First-principles data

| Crystal | Space group | Theory | Result |
|---|---|---|---|
| TaZr3Si2 | No. 42 | r2SCAN | average atomic basin volume of zirconium from Bader analysis 16.0 Å³; average atomic basin volume of tantalum from Bader analysis 22.3 Å³; average atomic basin volume of silicon from Bader analysis 19.9 Å³ |
| MnTi5Sb2 | No. 140 | r2SCAN | average atomic basin volume of titanium from Bader analysis 12.6 Å³; average atomic basin volume of manganese from Bader analysis 19.6 Å³; average atomic basin volume of antimony from Bader analysis 29.4 Å³ |
| AlSr11Sb9 | No. 45 | r2SCAN+rVV10 | average atomic basin volume of strontium from Bader analysis 21.5 Å³; average atomic basin volume of aluminum from Bader analysis 14.0 Å³; average atomic basin volume of antimony from Bader analysis 51.1 Å³ |
| C9H4FeN2O4 | No. 14 | r2SCAN+rVV10 | average atomic basin volume of iron from Bader analysis 11.3 Å³; average atomic basin volume of carbon from Bader analysis 8.4 Å³; average atomic basin volume of oxygen from Bader analysis 15.1 Å³; average atomic basin volume of nitrogen from Bader analysis 14.2 Å³; average atomic basin volume of hydrogen from Bader analysis 4.4 Å³ |